Simulation summary

| Formula | Space group | Functional | Remark | E$_{mix}$ (ref. Sr$_4$SSe$_3$ and Sr$_4$STe$_3$, both Cmmm) [meV/atom] |
|---|---|---|---|---|
| Sr$_4$STe$_2$Se | Cmmm | DFT-LDA | doubtful: it includes the strain energy of another functional's geometry | 42.23 |